DFT results

HSE06+D3(BJ) predicts that a neutral sulfur self-interstitial (S_{i}) in PVS4 (P-1) (periodic cell with 36 atoms) has a mean density of states in a window of roughly ±0.4 eV centred on EF of 0.091 states/eV per atom, an electron spin polarization in an energy window around EF of -4.23 %, a net spin magnetization integrated over the cell of 0.201 μ_B and a maximum site-projected spin moment of 1.842 μ_B.